When ordered Hf₀.₂₅Zr₀.₂₅Ti₀.₅O₂ (C222) is calculated with SevenNet-0+D3(BJ) (machine-learned potential), the ΔH_mix relative to HfTiO₄ (I4̄m2) and ZrTiO₄ (I4̄m2) is -0.075 meV/atom.